Simulation summary

2×1-reconstructed Si(001) with unrebonded SB steps, otherwise H-terminated, reaction SiCl4(g) → SiCl3* + Cl* (dissociative adsorption) at two neighbouring atoms of a step's edge (bare Si and bare Si), 4.73 nm² cell by transition-state theory on RPBE//r2SCAN+rVV10 (remark: r2SCAN+rVV10 missed its lab check on barriers; a spin crossing wasn't calculated) → log10 of the reaction rate per free site in s⁻¹ from the gas at 1 Torr and 400 °C -9.0, log10 of the reaction rate per free site in s⁻¹ from the gas at 1 Torr and 600 °C -6.4, log10 of the reaction rate per free site in s⁻¹ from the gas at 1 Torr and 800 °C -4.8, log10 of the reaction rate per free site in s⁻¹ from the gas at 1 Torr and 1000 °C -3.6